DFT results

At the GGA-PBEsol level, Ir$_2$Pb$_3$ (#164) shows a stiffness matrix element C33 of 120.6 GPa, a stiffness matrix element C44 of 45.72 GPa, an ω$_{max}$(Γ) of the simulation cell of 125.0 cm-1, a Hill-averaged Poisson ratio of 0.399, a longitudinal wave velocity of the polycrystalline aggregate of 3.120 km s⁻¹ and a speed of sound (shear waves, polycrystal) of 1.277 km s⁻¹.

At the TPSS level, Ti$_3$Sn (#221) shows a DOS near E$_F$ (about ±0.4 eV) of 1.493 states/eV per atom.

At the r²SCAN level, MgHgCd2Se4 (P2221) (2 + 2 superlattice) shows a hole effective mass (harmonic mean over directions) of 0.277 mₑ.

According to MACE-MPA-0 (machine-learned potential), Ta$_4$AuGa (#97) has a volume of 17.6 Å³ per atom.

At the BEEF-vdW level, RhAl$_4$ (#87) shows a ΔE$_f$ of -0.41 eV atom⁻¹.

At the GGA-PBEsol level, LaFeAl$_3$ (#221) shows a ΔE$_f$ of -0.43 eV atom⁻¹.

According to r²SCAN, Ba$_2$SrMgS$_4$ (#10) has a hole effective mass (harmonic mean over directions) of 0.582 mₑ.

According to OFR2, BaCa$_2$Mg (#99) has a DOS near E$_F$ (about ±0.4 eV) of 1.106 states/eV per atom.

At the EAM (force field) level, Ag2Au (P-3m1) shows a volume of 16.9 Å³ per atom.

According to r²SCAN, Au$_2$In$_2$Sb (#164) has a computed electronic band gap of 0.00 eV.

According to MS0, a 2D slab of Mg$_2$Ga$_2$S$_5$ (bilayer, parallel stacking, S over S) has a computed electronic band gap of 2.02 eV.

According to GGA-PBEsol, La$_2$Y$_2$Mg$_2$AlGa (#99) ((1+1) SL) has a DOS near E$_F$ (about ±0.4 eV) of 0.799 states/eV per atom.

At the r²SCAN level, Sc$_2$SbS (#166) shows a ΔE$_f$ of -1.58 eV atom⁻¹.

According to GGA-PBEsol, Cu$_6$TiIn (#25) ((1+1) SL) has a DOS near E$_F$ (about ±0.4 eV) of 0.509 states/eV per atom.

According to WC, Mg$_4$ZnSiAl$_4$ (#47) ((1+1) SL) (remark: doubtful: it includes the strain energy of another functional's geometry) has a ΔE$_f$ of 0.03 eV atom⁻¹.

According to r²SCAN, TaAgCu$_2$ (#139) has a DOS near E$_F$ (about ±0.4 eV) of 0.377 states/eV per atom.

At the DFT-LDA level, Sc$_2$Ti$_2$GaGe (#99) ((1+1) SL) shows a computed electronic band gap of 0.00 eV.

At the r²SCAN level, TiRu (P4/nmm) shows a mass density of 8.233 g/cm³, a mean nearest-neighbour (NN) spacing of 2.524 Å, a lattice parameter a of 3.133 Å, a cell length c of 6.121 Å and an average bond length from Ti to its 14 closest atoms of 2.873 Å.

According to r²SCAN, Hf$_4$Os$_2$Al$_3$In$_3$ (#187) ((1+1) SL) has a volume of 18.3 Å³ per atom.

At the HSE level, Cd$_4$SeTe$_3$ (#160) shows a threshold energy for strong absorption (10 per micrometer) of 2.678 eV, a reflectivity R(λ = 589 nm) of 24.32 %, a real part of the complex refractive index at 589 nm of 2.923, an Im(ñ) at 589 nm of 0.242, a real part of the complex refractive index at 193 nm of 1.799 and an Im(ñ) at 193 nm of 1.950.

At the optB88-vdW level, Ti$_2$TaNb (#11) ((2+2) SL) (remark: doubtful: it includes the strain energy of another functional's geometry) shows a ΔE$_f$ of 0.05 eV atom⁻¹.

At the GGA-PBEsol level, CsGdSeS (#10) ((1+1) SL) shows an incompressibility of 40 GPa.

According to GGA-PBEsol, V$_3$Mo$_3$Si$_2$ (#155) ((1+1) SL) has a DOS near E$_F$ (about ±0.4 eV) of 0.500 states/eV per atom.

At the r²SCAN level, CoCuPtAl2 (Pmm2) (1 + 1 superlattice) shows a mass density of 9.489 g/cm³, a mean nearest-neighbour (NN) spacing of 2.468 Å, a lattice parameter a of 2.793 Å, a lattice parameter b of 3.528 Å, a cell length c of 13.20 Å and an average bond length from Cu to its 12 closest atoms of 2.661 Å.